Computed values

crystal & space group & case & theory & remark & result \\
\hline
In5Ga3Se6S2 & P3m1, trigonal & +1.6% uniaxial strain along [0001] & PBE+D3(BJ) & - & hole mass (harmonic mean over directions) 0.255 m_e; energy relative to the unstrained cell 0.602 meV/atom; uniaxial stress, positive in tension 0.498 GPa \\
InTe & - & sheet, +2% biaxial strain in its plane & GLLB-SC & - & hole mass (harmonic mean over directions) 2.012 m_e \\
MgZn4O5 & R3m, rhombohedral & - & GGA-PBE & - & hole mass (harmonic mean over directions) 0.570 m_e \\
InGaAl2P4 & Cm, monoclinic & -3% biaxial strain in the (001) plane & LDA & - & hole mass (harmonic mean over directions) 0.270 m_e \\
AlNO4 & P3221, trigonal & - & PW91 & doubtful & hole mass (harmonic mean over directions) 5.746 m_e \\
CdGe2I6 & P-3m1, trigonal & +2.25% shear strain between [11-20] and [1-100] & rev-vdW-DF2 & - & hole mass (harmonic mean over directions) 1.067 m_e; energy relative to the unstrained cell 0.788 meV/atom; shear stress 0.304 GPa \\
CdSnO3 & C2/m, monoclinic & -0.8% biaxial strain in the (100) plane & GGA-PBEsol & doubtful & hole mass (harmonic mean over directions) 1.164 m_e \\
Zn3As2O8 & C2/c & - & vdW-DF2 & - & hole mass (harmonic mean over directions) 5.385 m_e \\
Pb2HfTiO6 & Amm2, orthorhombic & - & GGA-PBEsol & - & hole mass (harmonic mean over directions) 0.545 m_e \\
HgZn4Se4Te & Imm2, orthorhombic & +2.4% biaxial strain in the (001) plane & PBEsol+D3 & - & hole mass (harmonic mean over directions) 0.173 m_e; energy relative to the unstrained cell 4.712 meV/atom; mean in-plane stress, positive in tension 1.241 GPa \\
SnSiO4 & Pc, monoclinic & +1.5% biaxial strain in the (001) plane & GGA-PBEsol & doubtful & hole mass (harmonic mean over directions) 5.287 m_e \\
InGaO3 & R32, rhombohedral & - & LDA & doubtful & hole mass (harmonic mean over directions) 2.356 m_e \\